Simulation summary

r2SCAN predicts that Re2O7 (Cmc21) has a shear modulus of elasticity of 19 GPa and a modulus of elasticity in tension of 46 GPa.